DFT results

compound  symmetry  method  plasma frequency [eV]  rms Fermi velocity [×10⁵ m/s]  resistivity times mean free path [×10⁻¹⁶ Ω m²]  lowest plasma frequency [eV]  highest plasma frequency [eV]  resistivity times mean free path along best axis [×10⁻¹⁶ Ω m²]
tetragonal lanthanum rhodium tin antimonide (La2Rh4Sn3Sb)  P-4m2, #115  r2SCAN  3.62  4.52  17.7  2.41  4.10  13.6